Calculated properties

1. AlN (aluminium nitride), K_Al: DD-RSH-CAM transition level above valence band (+2/+1) 1.22 eV, transition level below conduction band (+2/+1) 5.18 eV, transition level above valence band (+1/0) 1.86 eV, transition level below conduction band (+1/0) 4.53 eV, transition level above valence band (0/-1) 2.41 eV, transition level below conduction band (0/-1) 3.99 eV
2. CO-for-S substitution in a free-standing octahedral (1T) HfS2 monolayer: r²SCAN+rVV10 (remark: the same atoms are lower as another defect; such values missed their lab check) transition level above valence band (0/-1) 1.21 eV, transition level below conduction band (0/-1) 0.42 eV, transition level relative to the vacuum level (0/-1) -5.50 eV, transition level above valence band (+2/0) 0.70 eV, transition level below conduction band (+2/0) 0.93 eV, transition level relative to the vacuum level (+2/0) -6.01 eV
3. amorphous Si2N2O with one added Ir atom, cell average, taking the minimum-energy configuration from each cell: PBEsol on r²SCAN geometries (remark: not checked against measurements; a learned potential made the glass; the guest binds to a flaw of the glass in some cells) transition level above valence band (0/-1) 1.21 eV
4. argutite (germanium(IV) oxide), Fe_Ge, spin-polarized, total moment 4 μB at charge state 0 and 5 μB at charge state -1, not the lowest-energy structure but a metastable one at charge state 0: DD-r²SCAN transition level above valence band (0/-1) 1.22 eV, transition level below conduction band (0/-1) 3.78 eV
5. zircon-type hafnium(IV) silicate, Pt_Si: G₀W₀@r²SCAN + r²SCAN relaxation energies (remark: spin-orbit coupling matters here, and is left out; less sure for a partly filled d or f shell; an unsure finite-size correction; the host's gap may be too narrow; not converged with the cell's size; not checked against measurements) transition level above valence band (-2/-4) 5.48 eV
6. ferroelectric lithium metaniobate (space group R3c, #161), Ar_i: r²SCAN with HSE06 band edges (remark: the carriers may be the host's own; a lower state may be missing; a charge may not be stable; the host's gap is unsure; the carriers probably lie mostly on the host's atoms; the guest may have taken a host atom's site) transition level above valence band (+4/+3) 1.33 eV, transition level below conduction band (+4/+3) 3.70 eV, transition level above valence band (+3/+2) 1.53 eV, transition level below conduction band (+3/+2) 3.50 eV
7. GaN (gallium mononitride), nearest-neighbor Zn_Ga–V_N pair, spin state with total moment 0 μB for defect charge +2 and 1 μB for defect charge +1: DD-r²SCAN (remark: one charge is never the lowest (negative U)) transition level above valence band (+2/+1) 1.19 eV, transition level below conduction band (+2/+1) 2.50 eV
8. HfZrO4 (hafnium zirconate) (space group P-1, #2), Co_i, ordered alloy: r²SCAN with HSE06 band edges (remark: a lower state may be missing; less sure for a partly filled d or f shell; the host's gap may be too narrow) transition level above valence band (+3/+2) 1.34 eV, transition level below conduction band (+3/+2) 4.03 eV, transition level above valence band (+2/+1) 3.02 eV, transition level below conduction band (+2/+1) 2.36 eV, transition level above valence band (+1/0) 4.11 eV, transition level below conduction band (+1/0) 1.27 eV